* R-3m Ba2NF(10-14) on P-4m2 InGaP2(001) [zincblende (100)]: r²SCAN+rVV10 with HSE06 band edges valence band discontinuity ΔEv (positive if higher in Ba₂NF) 0.393 eV, conduction band discontinuity ΔEc (positive if higher in Ba₂NF) 0.451 eV
* cubic CdS(110) covered by cubic PbSe(100): r²SCAN+rVV10 ideal work of separation (W_sep) 0.394 J m-2, shortest interfacial contact distance 2.86 angstrom, interface dipole potential -0.769 eV
* I-42d CuGaSe2(101) on P21/c LaVO4(011): r²SCAN+rVV10 ideal work of separation (W_sep) 0.532 J m-2, shortest interfacial contact distance 1.92 angstrom, interface dipole potential 0.880 eV
* C2/m Ni3Sn4(100) on I-42d CdSiAs2(110): r²SCAN+rVV10 (remark: this method failed a lab check: work of separation) ideal work of separation (W_sep) 1.80 J m-2